First-principles data

According to SCAN, HfTiCr2N4 in P2/m (on the lattice of HfTiV2N4) (remark: doubtful) has an electronic density of states near the Fermi level (within about 0.2 eV) of 0.213 states/eV per atom, a spin polarization around the Fermi energy of -84.16 % and a maximum site-projected spin moment of 2.502 μ_B. According to optB88-vdW, Ni4SiGe3 in Pm (+3.6% shear strain between [001] and [010]) has an electronic density of states near the Fermi level (within about 0.2 eV) of 0.320 states/eV per atom, an energy relative to the unstrained structure of 3.892 meV atom⁻¹ and a τ of 2.465 GPa.